Computed values

- SiO₂(101) (α-cristobalite, single SiOH: 4.9 nm⁻²), adsorbed product of the step O-SiMe3* + AlMe3 → O-AlMe2* + SiMe4 (earlier: SiMe3(NMe2) binds at O-H and loses NMe2 as HNMe2), adsorption density 0.61 nm⁻²: r²SCAN on r²SCAN+rVV10 geometries (remark: the product may have lower forms) vacuum-level shift upon adsorption (vs. the adsorbate-free surface) -0.03 eV